Computed values

Task: estimate the r2SCAN+rVV10 result for WTeSe (space group P-3m1, no. 164) (300 K).
Answer: 100 × F_cubic/F_harmonic at classical thermal displacements 13, four-phonon percentage of the total scattering rate of heat-carrying phonons 3 and coherences' conductivity κC as a percentage of total lattice thermal conductivity 0.00